Simulation summary

HfO2 [Pca21], Ru on Hf's site / DD-RSH-CAM / 0–0 transition energy for electron capture starting from charge state 0 3.85 eV / reorganization energy for electron capture by the q = 0 defect 1.00 eV / average vibrational quantum for electron capture by a centre of charge 0 72 meV / lower limit on the Huang–Rhys factor for electron capture by a center of charge 0 13.9 / classical barrier for nonradiative electron capture in the 0 charge state 2.02 eV / emission peak energy for radiative electron capture in charge state 0 2.85 eV
the reactant complex of the gas-phase abstraction HfCl4 + SiCl3 → HfCl3 + SiCl4, doublet / PBE0-D3(BJ)//ωB97X-D3(BJ) (remark: not checked against measurements; strong spin-orbit coupling is left out) / enthalpy at 298 K with respect to the infinitely separated reactants -25.1 kJ mol⁻¹
amorphous InGaZnO4 of low density (4.75 g/cm³), In atom (bonded to 6 O; 2.72 Å from the defect) at interstitial H (charge +1; as a hydroxyl; nearest metals Ga at 2.4 Å, In at 2.7 Å, Ga at 3.3 Å, Zn at 3.5 Å and Ga at 3.7 Å) / r²SCAN (remark: such values missed their lab check, which had only other elements; a learned potential made the glass) / ¹¹⁵In quadrupole coupling C_Q (eQV_zz/h) -236 MHz / EFG asymmetry parameter η 0.29
gaseous HfCl(NH3)⁺, cation of: amminechlorohafnium / ωB97M-V//ωB97X-D3(BJ) (remark: spin-contaminated) / GS spin multiplicity 1